DFT results

Hf₃S₂Se₃Te in P3m1, -2.4% (0001) biaxial strain, out-of-plane dimension fixed by optB88-vdW => mean density of states in a window of roughly ±0.2 eV centred on EF 0.178 states/eV per atom